Computed values

DD-PBE0 on HSE06 geometries predicts that C on N's site next to Y on Al's site in wurtzite AlN (P63mc) (charge 0, spin 1/2, about C3v symmetry, nucleus: N with 4 Al at 1.92 to 1.95 Å and 1 Y at 2.98 Å, 5.2 Å from the atom with the most spin) has an isotropic part of the nitrogen-14 hyperfine tensor of 0.78 MHz, a ¹⁴N dipolar HFCC A_dip (A∥ = A_iso + 2A_dip) of 0.35 MHz, a CQ(¹⁴N) of 0.39 MHz and a ∫(ρ↑ − ρ↓) dV over the atom's Voronoi cell of 0.006 electrons.